Computed values

S-covered Al(111) at a coverage of 4.8 S atoms/nm², starting from the clean surface (0.83 nm² cell) was studied in r2SCAN+rVV10 (remark: from a provisional projection), where its ICOHP_avg(S–Al) for fcc-hollow S adatoms each bound to 3 Al equals -4.20 eV and its average S-Al bond order (ICOBI) for added S at an fcc hollow site bonded to 3 Al equals 0.61.